DFT results

Calculations on ZrWVN₂ (Cc, no. 9) with MACE-MPA-0 (machine-learned potential) (remark: without LO-TO splitting) yield an ω_max(Γ) of 492 cm-1.